Task: estimate the DFT (r2SCAN) result for BaNdO(BO3) (R32).
Answer: energy of formation -3.23 eV/atom

Task: estimate the DFT (r2SCAN) result for CaCu5-type ThNi₅.
Answer: net moment 0.23 μB/atom

Task: estimate the DFT (r2SCAN) result for Na₂Sb(AsF₆)F₆ (P312).
Answer: density 3.51 g/cm³, energy above competing phases 3 meV/atom and cohesive energy 3.79 eV/atom

Q: What does r²SCAN+D4 give for δ-aluminum oxyhydroxide (Pmn2₁)?
A: The density is 3.56 g/cm³ and the energy above competing phases is 24 meV/atom.
Experiment gives it a density of 3.533 g/cm³ (δ).

Task: estimate the DFT (r2SCAN) result for Ca₃N₅ (calcium nitride) (I4/mmm).
Answer: volume 13.6 Å³/atom

Q: What does DFT (r2SCAN) give for Cu₂CoRhO₄ (copper cobalt rhodium oxide) (P2/m)?
A: The volume is 10.7 Å³/atom.

Q: What does hybrid DFT (HSE06) give for BeGeO3 (Cc)?
A: The calculated least direct gap is 5.71 eV.

Q: What does hybrid DFT (HSE06) give for copper(I) bromide-IV?
A: The calculated least direct gap is 2.52 eV.
When CuBr (γ, cubic, F-43m) is measured, the band gap is 3.08 eV (direct, at low temperature).